Crystal	System	Functional	Remark	Gibbs energy rise at 25 °C (between the two points that set ωB97M-V's barrier) [kJ/mol]
the aqueous cleavage of the Si-O bond of SiF3-OSO2OH (a cluster model of SiO2 in sulfuric acid) by water	3 further explicit waters, in pure water, associative path	B3LYP-D4/C-PCM	this method missed its lab check	15.3
Si–Sn bond cleavage in SiF₃-SnH₃ (a cluster model of SiGeSn) by HF₂⁻ in aqueous solution	associative attack at 1 molar etchant, with 3 more water molecules included explicitly	B3LYP-D4/C-PCM	this method missed its lab check; rough, as its top isn't a saddle	30.5
the aqueous cleavage of the Ge-Si bond of Ge(OSiH3)(SiH3)2-SiH3 (a cluster model of SiGe under its native oxide) by water	3 further explicit waters, in pure water, direct path with no adduct	B3LYP-D4/C-PCM	this method missed its lab check; ωB97M-V's barriers for Ge and SiGe are far above those from measured etch rates	168.2
H₂F₃⁻-induced Si–Si cleavage of Si(SiH₃)(OH)₂-SiH₃ in water (cluster model for Si)	associative attack at 1 molar etchant, with 3 more water molecules included explicitly	B3LYP-D4/C-PCM	this method missed its lab check	71.3
OH⁻-mediated Ge–Si bond breaking with N(CH₃)₄⁺ participation in the SiGe model compound Ge(SiH₃)(OH)₂-SiH₃ in water	associative reaction path, 1 M etchant as a preformed complex, 3 added explicit waters	B3LYP-D4/C-PCM	this method missed its lab check; ωB97M-V's barriers for Ge and SiGe are far above those from measured etch rates	79.4
Ge-Si oxidation reaction of Ge(OH)₃-SiH₃ (a molecular model of SiGe) with aqueous peroxyacetic acid	3 extra explicit H2O, [etchant] = 1 M, multistep oxidation pathway	B3LYP-D4/C-PCM	this method missed its lab check; ωB97M-V's barriers for Ge and SiGe are far above those from measured etch rates	65.2
Si-O bond-breaking step in wet etching of Zr silicate by aqueous H₃PO₄ (cluster model Si(OH)₃-OZr(OH)₃)	associative attack at 1 molar etchant, with 3 more water molecules included explicitly	B3LYP-D4/C-PCM	this method missed its lab check; the metal has fewer neighbors than in many solids, so may react far more easily than its film; the metal may hold too few waters; forms with a further bridge, which can be much lower, were left out	76.6
the aqueous cleavage of the Si-H bond of SiH3-H by HF	3 further explicit waters, etchant at 1 mol/L, associative path	B3LYP-D4/C-PCM	this method missed its lab check	95.9
the aqueous cleavage of the W-O bond of WO2(OH)-OWO2OH (a cluster model of WO3) by two HF	3 further explicit waters, etchant at 1 mol/L, its parts already together, a path on which the metal first binds the new group	B3LYP-D4/C-PCM	this method missed its lab check; rough, as its top isn't a saddle; the metal has fewer neighbors than in many solids, so may react far more easily than its film; the metal may hold too few waters; ωB97M-V's barriers on metals are below measured ones; forms with a further bridge, which can be much lower, were left out	50.6
the aqueous cleavage of the Si-Si bond of Si(OH)3-SiH3 (a cluster model of silicon) by OH⁻	no further explicit waters, etchant at 1 mol/L, associative path	B3LYP-D4/C-PCM	this method missed its lab check; with so few waters the separated reactants lie too high, so the etchant seems too reactive	64.4
aqueous cleavage of the Si-O bond of SiH2(SiH3)-OH (a cluster model of silicon) by HF2⁻	associative attack at 1 molar etchant, with 3 more water molecules included explicitly	B3LYP-D4/C-PCM	this method missed its lab check	60.3
Si-O cleavage in Si(OH)₃-OPO(OH)₂ (cluster model of PSG, etchant: HF₂⁻, solvent: water)	associative attack at 1 molar etchant, with 3 more water molecules included explicitly	B3LYP-D4/C-PCM	this method missed its lab check	17.8
aqueous-phase rupture of the Sn–O linkage by H₂SO₄ in a tin-oxo photoresist modeled as the cluster Sn(CH₃)(OH)₂-OSn(OH)₂CH₃	3 extra explicit H2O, [preassociated etchant] = 1 M, via initial coordination of the entering group to the metal	B3LYP-D4/C-PCM	this method missed its lab check; the metal has fewer neighbors than in many solids, so may react far more easily than its film; the metal may hold too few waters; ωB97M-V's barriers on metals are below measured ones; forms with a further bridge, which can be much lower, were left out	26.9
reaction in which aqueous peracetic acid oxidizes the silicon–hydrogen bond of the Si(GeH₃)₂(SiH₃)-H cluster model for SiGe	extra explicit H2O: 3, etchant: 1 mol/L, mechanism: one-step oxidation	B3LYP-D4/C-PCM	this method missed its lab check; B3LYP-D4 and ωB97M-V disagree, so the saddle may be misplaced	100.4
aqueous cleavage of the Si-N bond of Si(NH2)2F-NHSiH3 (a cluster model of silicon nitride) by H2O2 (keeping its O-O bond)	associative attack at 1 molar etchant, with 3 more water molecules included explicitly	B3LYP-D4/C-PCM	this method missed its lab check; probably overstates the barrier, as another protonated group would leave first; ωB97M-V's Si-N barriers are far below those from measured etch rates	45.5
aqueous cleavage of the Al-O bond of [Al(OH)3-OSi(OH)3]⁻ (a cluster model of a silicate of Al) by HF with H3O⁺	3 extra explicit H2O, [preassociated etchant] = 1 M, via initial coordination of the entering group to the metal	B3LYP-D4/C-PCM	this method missed its lab check; the metal has fewer neighbors than in many solids, so may react far more easily than its film; the metal may hold too few waters; ωB97M-V's barriers on metals are below measured ones; forms with a further bridge, which can be much lower, were left out	51.5
Si–N bond cleavage by H₃PO₄ together with H₃O⁺ in the silicon nitride cluster model SiF₃-NHSiH₃ in aqueous solution	associative reaction path, 1 M etchant as a preformed complex, 3 added explicit waters	B3LYP-D4/C-PCM	this method missed its lab check; ωB97M-V's Si-N barriers are far below those from measured etch rates	55.8
HF-mediated Si–Ge bond scission in the SiGe model cluster Si(GeH₃)₂F-GeH₃ in water	associative attack at 1 molar etchant, with 3 more water molecules included explicitly	B3LYP-D4/C-PCM	this method missed its lab check; ωB97M-V's barriers for Ge and SiGe are far above those from measured etch rates	101.5
Si–C scission (cluster: Si(CH₃)₃-CH₃, model for: low-k OSG, etchant: HF, solvent: water)	3 extra explicit H2O, [etchant] = 1 M, direct route, no adduct	B3LYP-D4/C-PCM	this method missed its lab check	163.6
Si–C scission (cluster: Si(OSiH₃)₂(OH)-CH₃, model for: low-k OSG, etchant: HF, solvent: water)	associative attack at 1 molar etchant, with 3 more water molecules included explicitly	B3LYP-D4/C-PCM	this method missed its lab check	189.5
Si–O bond-breaking reaction of water with Si(OSiH₃)(OH)₂-OSiH₃ (a cluster mimicking SiO₂) promoted by aqueous ethane-1,2-diamine	associative attack at 1 molar etchant, with 3 more water molecules included explicitly	B3LYP-D4/C-PCM	this method missed its lab check	70.7
Si–Ge bond cleavage in SiH(OH)₂-GeH₃ (a cluster model of SiGe) by HF₂⁻ in aqueous solution	associative attack at 1 molar etchant, with 3 more water molecules included explicitly	B3LYP-D4/C-PCM	this method missed its lab check; ωB97M-V's barriers for Ge and SiGe are far above those from measured etch rates	55.1
Si–N bond cleavage by F⁻ in the silicon nitride cluster model Si(NHSiH₃)₂(OH)-NHSiH₃ in aqueous solution	associative attack at 1 molar etchant, with 3 more water molecules included explicitly	B3LYP-D4/C-PCM	this method missed its lab check; ωB97M-V's Si-N barriers are far below those from measured etch rates	83.7
NH₃-mediated Si–O bond scission in the SiO₂ model cluster Si(OSiH₃)F₂-OSiH₃ in water	associative attack at 1 molar etchant, with 3 more water molecules included explicitly	B3LYP-D4/C-PCM	this method missed its lab check	66.6